Computed values

According to scalar-relativistic r2SCAN, a pair of neutral He and Pb atoms in vacuum (lowest electronic state found, unrestricted calculation) has a ⟨S²⟩(R = 0.35 Å) of 2.01, a ⟨S²⟩(R = 0.4 Å) of 2.01, a ⟨S²⟩(R = 0.45 Å) of 2.01, a ⟨S²⟩(R = 0.5 Å) of 2.01, a ⟨S²⟩(R = 0.6 Å) of 2.01 and a ⟨S²⟩(R = 0.7 Å) of 2.01.

According to transition-state theory on r2SCAN+rVV10, the reaction O-H* + Hf(NMe2)4 → O-Hf(NMe2)3* + HNMe2 (Hf(NMe2)4 = tetrakis(dimethylamido)hafnium) at a full inhibitor layer of aniline (bound by aniline + OH* → C6H6N* + H2O; 4.5 per nm²) on non-crystalline Al₂O₃ with 7.2 surface OH groups per square nanometer (surface cell area 1.11 nm², p = 10 Pa) (remark: not checked against measurements; from a constrained structure, not a true saddle; one patch of a glass that a learned potential made; the final products' energy is unknown; the slab has a lower form; with estimated vibrations) has a log10 of the site-normalised net rate (s⁻¹) at 150 °C, parallel reactions not considered of -117.3, a log10 of the site-normalised net rate (s⁻¹) at 250 °C, parallel reactions not considered of -96.0 and a log10 of the site-normalised net rate (s⁻¹) at 350 °C, parallel reactions not considered of -81.4.

At the rev-vdW-DF2 level, CH₃ on clean Mo(110) (molecularly adsorbed at 0.89 per nm²) (remark: the same calculation in r2SCAN+rVV10 missed its lab check) shows an adsorption energy, defined as E(adsorbate/surface) − E(surface) − E(free adsorbate) of -2.69 eV.

At the r2SCAN+rVV10 level, the reaction F(g) → F(surface) on (2×2)-O/Ru(0001) (1/4 ML O, hcp) with an additional 23.8 F nm⁻² adsorbed (1.01 nm² surface cell) (remark: this method missed its lab check; a rebuilt layer, which a real surface needn't reach) shows a mean reaction energy between zero coverage and this coverage of -3.46 eV.

At the RPBE//rev-vdW-DF2 level, the reaction AlBrI2* → AlI2* + Br* on Al-terminated Al3Ta(110) (remark: this method puts whole depositions too far uphill) shows a surface reaction energy ΔE, each adsorbate in its own cell of 0.21 eV.

At the harmonic transition-state theory on RPBE//rev-vdW-DF2 level, the reaction Ti(N(CH3)2)2(NH3)Cl2* → Ti(N(CH3)2)2(HCl)(NH2)Cl* on N/Ti-terminated TiN(100) (remark: probably too high; no saddle, and the path may rise further) shows a log10 k_fwd (s⁻¹) at 200 °C of -15.4, a log10 k_fwd (s⁻¹) at 300 °C of -10.2, a log10 k_fwd (s⁻¹) at 400 °C of -6.4 and a log10 of the reverse rate coefficient in s⁻¹ at 300 °C of 0.6.

At the r2SCAN+rVV10 + harmonic transition-state theory on rescaled r2SCAN geometries and vibrations level, migration of the H interstitial in Ti₂N (No. 136) (tunneling neglected, along the fastest direction [001]) (remark: not checked against measurements; rough, as the barrier is comparable to kT) shows a common logarithm of the diffusion constant in m² s⁻¹ at 100 °C of -6.9, a common logarithm of the diffusion constant in m² s⁻¹ at 400 °C of -6.6, a common logarithm of the diffusion constant in m² s⁻¹ at 800 °C of -6.4, a diffusion E_a (local Arrhenius slope, 400 °C) of 0.06 eV and a common logarithm of the diffusion frequency factor D₀ in m²/s at 400 °C of -6.2.

According to a mean-field microkinetic model on rev-vdW-DF2 (worse than guessing on published processes), thermal ALD of CoAl on the Al/Co termination of CoAl(110) with Co(acac)2 in the first half-cycle and Al(CH₃)₃ in the second (doses: 10 Pa for 2 s then 100 Pa for 10 s, with 5 s purges, acac: acetylacetonate) (remark: this model missed its lab check; the model has no sink for the precursor's carbon, so any that stays limits growth; no growth of CoAl, with solid C favoured; that may be false, as this functional puts deposition too far uphill) has a net Al atom uptake per ALD cycle at 100 °C of 0.00 atoms/nm², a net Co atom uptake per ALD cycle at 100 °C of 0.00 atoms/nm², a net Al atom uptake per ALD cycle at 200 °C of 0.00 atoms/nm², a net Co atom uptake per ALD cycle at 200 °C of 0.00 atoms/nm², a net Al atom uptake per ALD cycle at 300 °C of 0.00 atoms/nm² and a net Co atom uptake per ALD cycle at 300 °C of 0.00 atoms/nm².

According to r2SCAN+rVV10, the reaction O-H* + HfCl4 → O-HfCl3* + HCl at a full inhibitor layer of acetylacetone (enol) (bound by Hacac + OH* → C5H7O2* + H2O; 3.1 per nm²) on non-crystalline Ta₂O₅ with 4.7 surface OH groups per square nanometer (1.27 nm² supercell) (remark: not checked against measurements; one patch of a glass that a learned potential made; the slab has a lower form) has a TS energy relative to separated reactants of -1.12 eV, an activation barrier relative to the adsorbed state of 0.75 eV, a change in transition-state energy due to the inhibitor (inhibited − uninhibited, most favorable site on each) of 0.26 eV, a final-state energy with products adsorbed, relative to reactants at infinite separation of -1.83 eV and a ΔE_rxn (separated reactants → separated products) of -1.45 eV.

According to ωB97M-V/SMD//B3LYP-D4 with 12 explicit outer waters and a learned potential's vibrations, the aqueous conversion of C6H8NO6⁻ (singlet, protonated at amine N and carboxyl O) to C6H8NO6⁻ (singlet, closed by a hydrogen bond from an acidic OH to another of its oxygens, protonated at carboxyl O ×2) (ligand, in any protonation state: nitrilotriacetate) (remark: not checked against measurements; unsure by about 10 kJ/mol) has a standard Gibbs free energy change at 25 °C of 26.0 kJ/mol.

According to rev-vdW-DF2, the reaction Si3H8* → SiH3SiH2SiH2* + H* on Si-terminated PtSi(011) (axes b < a < c) (remark: this method missed its lab check) has an activation energy (E_a) relative to the adsorbed reactant state of 0.29 eV and an E_a,app (from the gas-phase reactant) of -0.20 eV.

According to HSE06 ΔSCF on r2SCAN geometries, an O atom (of a hydroxyl; neighbours Ga at 1.93 Å (which has 4 O), Zn at 2.18 Å (4 O); H at 0.975 Å; 0.98 Å from the defect) at interstitial H (charge +1; as a hydroxyl; nearest metals Ga at 2.4 Å, Zn at 2.5 Å, Zn at 2.7 Å, Zn at 2.7 Å and Zn at 3.2 Å) in InGaZnO₄ in a low-density amorphous state at 4.75 g/cm³ (remark: a learned potential made the glass; without the cell's charged background, about 0.2 eV higher per unit of positive charge) has an oxygen 1s core-level binding energy minus its mean value in the film without defects of 1.72 eV.

At the one-shot HSE06 on r2SCAN+rVV10 orbitals and geometries level, an unsupported 2-cation-layer (010) slab cleaved from ferroelectric o-Hf₀.₅Zr₀.₅O₂ (Pca21) (c as the polar axis, Hf and Zr alternating plane by plane, 2 O removed from each face of the 27 Å² slab cell with 2 F added for each one) (remark: not checked against measurements; it may have no barrier to the lower form; only metastable) shows a surface energy γ (mean of both faces, relative to the crystal and free HF and H2O at 0 K) of -0.89 J/m² and an E − E_ref (ref.: bulk monoclinic P21/c with isolated HF and H₂O at 0 K) of -668.5 meV per cation.

At the r2SCAN meta-GGA level, wurtzite AlN doped with 4.17% B on the cation sites (film orientation (0001), +3% biaxial strain, single quasi-random Al₄₆B₂N₄₈ supercell, mono-domain) (remark: the same calculation in r2SCAN+rVV10 missed its lab check) shows a piezoelectric charge constant d33,f of a clamped film, perpendicular to the film plane of 6.86 pm/V.

According to HSE06 hybrid DFT, Pt(Si) in beta-Si₃N₄ (charge -1, spin 1/2, about C1 symmetry, nucleus: Si with 4 N at 1.65 to 1.75 Å, 3.09 Å from the atom with the most spin) (remark: the isotropic part lacks core polarization) has a Fermi-contact hyperfine coupling a for silicon-29 of -5.28 MHz and a b(²⁹Si) (A∥ = a + 2b) of -0.71 MHz.

According to BEEF-vdW on rescaled rev-vdW-DF2 geometries, O in place of one Si atom 3.8 Å below the Co/Si-terminated CoSi2(110) surface (O relaxes off the site) (remark: the same calculation in rev-vdW-DF2 missed its lab check on pure metals) has an E_sub (O from H₂O(g) − H₂(g), Si to Si(s)) of 2.82 eV.